Simulation summary

Within DFT-PBEsol, VPd [P4/mmm] is found to have a bulk elastic modulus of 222 GPa. Within DFT-PBEsol, ScTaCr₄ [F4̄3m] is found to have a bulk elastic modulus of 212 GPa. Within MACE-MPA-0 (machine-learned potential), YRhZn [P6̄2m] is found to have a bulk elastic modulus of 83 GPa. HfTi₂O [Cmmm] was studied in DFT-PBEsol, where its bulk elastic modulus equals 162 GPa. CaRu₄Ge₆ [I4̄2m] was studied in DFT-PBEsol, where its bulk elastic modulus equals 147 GPa. Within hybrid DFT (HSE06), PtAl2In2Ga [P-4m2] is found to have a bulk elastic modulus of 80 GPa. Within DFT-PBEsol, VMo₂CrN₄ [P6̄m2] is found to have a bulk elastic modulus of 376 GPa. ordered Zr₀.₅Ti₀.₅I₂ [Cm] was studied in MACE-MPA-0+D3(BJ) (machine-learned potential), where its bulk elastic modulus equals 22 GPa. Within DFT (r2SCAN), ordered Ta₃.₅Nb₀.₅N₃ [C2/m] is found to have a bulk elastic modulus of 325 GPa. Within DFT-PBEsol, Cs₄BeAsP [R3m] is found to have a bulk elastic modulus of 15 GPa. Within DFT (r2SCAN), HfTa₂WC₄ [Cm] is found to have a bulk elastic modulus of 323 GPa. Within DFT-PBEsol, SrFe₂NAs [Cmcm] is found to have a bulk elastic modulus of 147 GPa. LiCdHgGaTe4 [I-4] was studied in PBEsol+D3(BJ), where its bulk elastic modulus equals 40 GPa. Ca₂RuAlO₆ [Fm3̄m] was studied in hybrid DFT (HSE06) (remark: not the ground state), where its bulk elastic modulus equals 195 GPa. MgSbSe₂Br [C2/m] was studied in DFT-PBEsol, where its bulk elastic modulus equals 32 GPa. BaSr3O3 [R3m] was studied in DFT (r2SCAN), where its bulk elastic modulus equals 41 GPa. Within hybrid DFT (HSE06), Ca2RuH6 [Fm-3m] is found to have a bulk elastic modulus of 62 GPa. Hf3VN4 [Pm-3m] was studied in DFT-PBEsol (remark: not the ground state), where its bulk elastic modulus equals 270 GPa. Within DFT-PBEsol, Cs3RbNa2As2 [P3m1] is found to have a bulk elastic modulus of 12 GPa. Hf₂ZrVN₄ [R3m] was studied in DFT-PBEsol, where its bulk elastic modulus equals 282 GPa. Hf₃Ta₃W₂C₈ [P2/m] was studied in MACE-MPA-0 (machine-learned potential), where its bulk elastic modulus equals 343 GPa. Within SevenNet-0 (machine-learned potential), SrGe2Sb2 [C2/m] is found to have a bulk elastic modulus of 27 GPa. Ga₃SiCPN₂ [Pm] was studied in DFT-PBEsol, where its bulk elastic modulus equals 153 GPa. SiGeBi₂Te₆ [P31m] was studied in r2SCAN+D3(BJ), where its bulk elastic modulus equals 23 GPa.